First-principles data

DFT (r2SCAN) gives the C_i-N_i defect pair in Cu (#225) (108-atom host supercell) (remark: not checked against measurements; may not be converged with the k-mesh; only an order of magnitude, with no vibrational entropy) an equilibrium log₁₀[c_pair/(c_1 c_2)] in dilute solution at 100 °C (c_1 and c_2 for unpaired atoms, all concentrations per host atom) of 2.7 and an equilibrium log₁₀[c_pair/(c_1 c_2)] in dilute solution at 400 °C (c_1 and c_2 for unpaired atoms, all concentrations per host atom) of 2.0.